adsorbed MoO2(CH3)I on Mo(321)
functional: rev-vdW-DF2
remark: some starts fell apart, so it may be short-lived
shortest Mo_ads–Mo_surf distance: 2.54 angstrom
shortest C–Mo bond length between adsorbate and surface: 2.51 angstrom
shortest H–Mo bond length between adsorbate and surface: 2.15 angstrom
shortest I–Mo bond length between adsorbate and surface: 2.83 angstrom
shortest O–Mo bond length between adsorbate and surface: 1.98 angstrom
Mo-C bond length of the adsorbed species: 2.18 angstrom

Mo(NMe2)4 adsorbed on bare β-Mo2N(001), non-dissociative adsorption, θ = 0.69 nm⁻²
functional: vdW-DF2
remark: the surface is metastable, as it has a lower form
d(Mo_ads–Mo_surf), shortest: 2.71 angstrom